First-principles data

Within DFT (r2SCAN), CsRb2NpO5 (Immm) is found to have a hole mass (along c) of 2.3 m_e, a hole mass (along a) of 3.9 m_e and a hole mass (along b) of 9.6 m_e. BaMg2Ge (P4/nmm) was studied in DFT (r2SCAN), where its volume equals 29 Å³/atom.